Computed values

r²SCAN predicts that VLaON in P4/nmm, #129 has a mean imaginary part of the interband dielectric function from 800 to 2500 nm of 7.9.
r²SCAN predicts that WNiLa₃O₆S₃ in P6₃/m, #176 has a cell volume per atom of 15.2 A^3/atom.
r²SCAN gives IrPdBaO₆ in P312, #149 an average volume of barium atoms by Bader partitioning of 26.0 Å^3, an average volume of palladium atoms by Bader partitioning of 11.2 Å^3, an average volume of iridium atoms by Bader partitioning of 10.9 Å^3 and an average volume of oxygen atoms by Bader partitioning of 14.6 Å^3.
r²SCAN gives Y3PdPt2InSn2 in Amm2 a L* (CIELAB colour) of 75, an a* (CIELAB colour) of 4, a CIELAB yellow-blue coordinate b* of 3 and a C* of 5.
r²SCAN predicts that AcH2 in Fm-3m has a real relative permittivity (n² − k²) at 633 nm of 8.9 and an imaginary part of the dielectric function at 633 nm of 1.4.
r²SCAN+U+rVV10 gives AuFeBr₃Cl in P1, #1 a separation of the two highest valence bands in the VBM spin channel of 0.43 eV.
r²SCAN+rVV10 predicts that BeZn₂Cl₆ in C2/c, #15 has a cell volume per atom of 23.9 A^3/atom.
HSE predicts that KPaTe2Cl in P21/m has a theoretical bandgap energy of 2.25 eV.